Calculated properties

We ran r2SCAN on CrCu2Na2Se4 (C2/m, monoclinic) and found that its magnetization M is 0.31 μB/atom.
We ran r2SCAN on CaLa3Sn2 (Ibam, orthorhombic) and found that its magnetization M is 0.49 μB/atom.
When Al3B4EuO12 (C2, monoclinic) is calculated with r2SCAN, the magnetization M is 0.30 μB/atom.
We ran r2SCAN on F7Na3Np (Cm, monoclinic) and found that its magnetization M is 0.27 μB/atom.
We ran r2SCAN+U on CrK2O3 (C2/c, monoclinic) and found that its magnetization M is 0.33 μB/atom.
When CsIrK2O4 (I4/mmm, tetragonal) is calculated with r2SCAN, the magnetization M is 0.00 μB/atom.
When NpRbS3 (Pm-3m, cubic) is calculated with r2SCAN+rVV10, the magnetization M is 0.40 μB/atom.
When Fe13Ni3 (Amm2, orthorhombic) is calculated with r2SCAN, the magnetization M is 2.40 μB/atom.